DFT results

| formula | case | method | remark | result |
|---|---|---|---|---|
| single gas-phase pair of neutral S and Ru atoms | lowest electronic state found, relative to the separated-atom limit | scalar-relativistic CCSD(T) | not checked against measurements; less sure, as one determinant describes the pair poorly | interaction energy (0.8 Å apart) 279.8 eV |
| single gas-phase pair of neutral Sb and Os atoms | lowest electronic state found, relative to the separated-atom limit | scalar-relativistic r²SCAN | not checked against measurements | interaction energy (0.4 Å apart) 8420.5 eV; interaction energy (0.45 Å apart) 5839.1 eV; interaction energy (0.5 Å apart) 4183.9 eV; interaction energy (0.6 Å apart) 2304.4 eV; interaction energy (0.7 Å apart) 1322.3 eV; interaction energy (0.8 Å apart) 780.3 eV |
| single gas-phase pair of neutral P and Re atoms | lowest electronic state found, relative to the separated-atom limit | scalar-relativistic PBE0 | not checked against measurements | interaction energy (0.6 Å apart) 862.6 eV; interaction energy (0.7 Å apart) 509.7 eV; interaction energy (0.8 Å apart) 313.5 eV |
| an isolated pair of neutral Fe and Mo atoms | lowest electronic state found, relative to the separate atoms | scalar-relativistic PBE0 | not checked against measurements | interaction energy (2 Å apart) -0.106 eV |
| single gas-phase pair of neutral Cl and Hg atoms | lowest electronic state found, relative to the separated-atom limit | scalar-relativistic PBE0 | not checked against measurements | interaction energy (1.3 Å apart) 41.10 eV; interaction energy (1.4 Å apart) 26.58 eV; interaction energy (1.5 Å apart) 16.82 eV; interaction energy (1.6 Å apart) 10.29 eV; interaction energy (1.8 Å apart) 3.084 eV; interaction energy (2 Å apart) 0.100 eV |
| single gas-phase pair of neutral S and Ca atoms | lowest electronic state found, relative to the separated-atom limit | scalar-relativistic LDA | not checked against measurements | interaction energy (0.15 Å apart) 11128.1 eV; interaction energy (0.2 Å apart) 6379.6 eV; interaction energy (0.25 Å apart) 4058.1 eV; interaction energy (0.3 Å apart) 2790.4 eV; interaction energy (0.35 Å apart) 1919.5 eV; interaction energy (0.4 Å apart) 1355.6 eV |
| single gas-phase pair of neutral Fe and Ta atoms | lowest electronic state found, relative to the separated-atom limit | scalar-relativistic CCSD(T) | not checked against measurements | interaction energy (0.35 Å apart) 6892.3 eV; interaction energy (0.4 Å apart) 4654.8 eV; interaction energy (0.8 Å apart) 370.5 eV; interaction energy (0.9 Å apart) 208.9 eV |
| an isolated pair of neutral C and Rb atoms | lowest electronic state found, relative to the separate atoms | scalar-relativistic PBE0 | not checked against measurements | interaction energy (0.9 Å apart) 72.03 eV; interaction energy (1 Å apart) 44.52 eV; interaction energy (1.1 Å apart) 27.64 eV; interaction energy (1.2 Å apart) 17.35 eV; interaction energy (1.3 Å apart) 11.05 eV; interaction energy (1.4 Å apart) 7.131 eV |
| an isolated pair of neutral Xe and Ir atoms | lowest electronic state found, relative to the separate atoms | scalar-relativistic PBE0 | not checked against measurements | interaction energy (0.9 Å apart) 528.2 eV; interaction energy (1 Å apart) 335.6 eV; interaction energy (1.1 Å apart) 214.7 eV |
| single gas-phase pair of neutral F and Ne atoms | lowest electronic state found, relative to the separated-atom limit | scalar-relativistic PBE0 | not checked against measurements | interaction energy (0.3 Å apart) 959.9 eV; interaction energy (0.35 Å apart) 663.0 eV; interaction energy (0.4 Å apart) 466.5 eV; interaction energy (0.45 Å apart) 332.1 eV; interaction energy (0.5 Å apart) 239.2 eV; interaction energy (0.6 Å apart) 129.0 eV |
| single gas-phase pair of neutral Ne and Ca atoms | lowest electronic state found, relative to the separated-atom limit | scalar-relativistic LDA | not checked against measurements | interaction energy (0.9 Å apart) 69.02 eV; interaction energy (1 Å apart) 47.30 eV; interaction energy (1.1 Å apart) 32.50 eV; interaction energy (1.2 Å apart) 21.90 eV; interaction energy (1.3 Å apart) 14.42 eV; interaction energy (1.4 Å apart) 9.321 eV |
| single gas-phase pair of neutral Cr and Ta atoms | lowest electronic state found, relative to the separated-atom limit | scalar-relativistic LDA | not checked against measurements | interaction energy (0.7 Å apart) 643.1 eV; interaction energy (0.8 Å apart) 357.1 eV; interaction energy (0.9 Å apart) 201.6 eV |
| single gas-phase pair of neutral Tl and Pb atoms | lowest electronic state found, relative to the separated-atom limit | scalar-relativistic MP2 | not checked against measurements | interaction energy (0.9 Å apart) 680.5 eV; interaction energy (1 Å apart) 431.5 eV; interaction energy (1.1 Å apart) 277.0 eV |
| single gas-phase pair of neutral Al and S atoms | lowest electronic state found, relative to the separated-atom limit | scalar-relativistic LDA | not checked against measurements | interaction energy (0.4 Å apart) 1011.2 eV; interaction energy (0.45 Å apart) 764.0 eV; interaction energy (0.5 Å apart) 562.6 eV; interaction energy (0.6 Å apart) 317.0 eV; interaction energy (0.7 Å apart) 190.3 eV; interaction energy (0.8 Å apart) 120.8 eV |
| an isolated pair of neutral Ne and Rh atoms | lowest electronic state found, relative to the separate atoms | scalar-relativistic LDA | not checked against measurements | interaction energy (1.8 Å apart) 1.064 eV; interaction energy (2 Å apart) 0.258 eV; interaction energy (2.2 Å apart) 0.029 eV; interaction energy (2.4 Å apart) -0.056 eV; interaction energy (2.6 Å apart) -0.024 eV; interaction energy (2.8 Å apart) -0.072 eV |
| single gas-phase pair of neutral Cr and Lu atoms | lowest electronic state found, relative to the separated-atom limit | scalar-relativistic Hartree-Fock | not checked against measurements | interaction energy (0.3 Å apart) 9453.6 eV; interaction energy (0.35 Å apart) 6281.0 eV; interaction energy (0.4 Å apart) 4256.5 eV; interaction energy (0.45 Å apart) 2947.1 eV; interaction energy (0.5 Å apart) 2095.2 eV; interaction energy (0.6 Å apart) 1130.3 eV |
| single gas-phase pair of neutral Na and Se atoms | lowest electronic state found, relative to the separated-atom limit | scalar-relativistic PBE0 | not checked against measurements | interaction energy (1.1 Å apart) 39.57 eV; interaction energy (1.2 Å apart) 26.75 eV; interaction energy (1.3 Å apart) 18.40 eV; interaction energy (1.4 Å apart) 12.63 eV; interaction energy (1.5 Å apart) 8.467 eV; interaction energy (1.6 Å apart) 5.396 eV |
| single gas-phase pair of neutral Rh and Xe atoms | lowest electronic state found, relative to the separated-atom limit | scalar-relativistic MP2 | not checked against measurements | interaction energy (1.4 Å apart) 46.64 eV; interaction energy (1.5 Å apart) 29.81 eV; interaction energy (1.6 Å apart) 18.93 eV; interaction energy (1.8 Å apart) 7.179 eV; interaction energy (2 Å apart) 1.865 eV; interaction energy (2.2 Å apart) -0.169 eV |
| single gas-phase pair of neutral Ni and La atoms | lowest electronic state found, relative to the separated-atom limit | scalar-relativistic Hartree-Fock | not checked against measurements | interaction energy (0.7 Å apart) 711.5 eV; interaction energy (0.8 Å apart) 420.5 eV; interaction energy (0.9 Å apart) 248.9 eV; interaction energy (1 Å apart) 149.3 eV; interaction energy (1.1 Å apart) 91.81 eV; interaction energy (1.2 Å apart) 57.82 eV |
| an isolated pair of neutral Zn and Cd atoms | lowest electronic state found, relative to the separate atoms | scalar-relativistic Hartree-Fock | not checked against measurements | interaction energy (1.4 Å apart) 29.53 eV; interaction energy (1.5 Å apart) 19.88 eV; interaction energy (1.6 Å apart) 13.68 eV; interaction energy (1.8 Å apart) 6.969 eV; interaction energy (2 Å apart) 3.692 eV; interaction energy (2.2 Å apart) 2.055 eV |
| single gas-phase pair of neutral Ta and Pt atoms | lowest electronic state found, relative to the separated-atom limit | scalar-relativistic Hartree-Fock | not checked against measurements | interaction energy (1 Å apart) 291.7 eV |
| an isolated pair of neutral K and Y atoms | lowest electronic state found, relative to the separate atoms | scalar-relativistic Hartree-Fock | not checked against measurements | interaction energy (2 Å apart) 6.351 eV; interaction energy (2.2 Å apart) 3.693 eV; interaction energy (2.4 Å apart) 2.225 eV; interaction energy (2.6 Å apart) 1.361 eV; interaction energy (2.8 Å apart) 0.819 eV; interaction energy (3 Å apart) 0.480 eV |
| single gas-phase pair of neutral Zn and Lu atoms | lowest electronic state found, relative to the separated-atom limit | scalar-relativistic CCSD(T) | not checked against measurements | interaction energy (0.9 Å apart) 249.1 eV; interaction energy (1 Å apart) 154.4 eV; interaction energy (1.1 Å apart) 97.84 eV; interaction energy (1.2 Å apart) 62.86 eV; interaction energy (1.3 Å apart) 41.06 eV; interaction energy (1.4 Å apart) 27.38 eV |
| Ir–Ir pair (neutral atoms, isolated) | lowest electronic state found, relative to the separated-atom limit | scalar-relativistic ωB97M-V | not checked against measurements | interaction energy (1 Å apart) 308.0 eV |